The band of the antisymmetric deformation of CH3 bonded to C (mixed with the scissor of CH2 bonded to C and N; antisymmetric deformation of CH3 bonded to N; 6 modes per cell) at the reacting site after the step O-H* + Hf(NEtMe)4 → O-Hf(NEtMe)3* + HNEtMe on amorphous SiO₂ slab bearing 4.1 OH per square nanometer of surface (1.5 nm² cell) was studied in rev-vdW-DF2 (remark: such values missed their lab check in r2SCAN+rVV10; one small patch, and a learned potential made the glass; the product may have lower forms), where its harmonic vibrational frequency (intensity-weighted average) equals 1437 cm-1.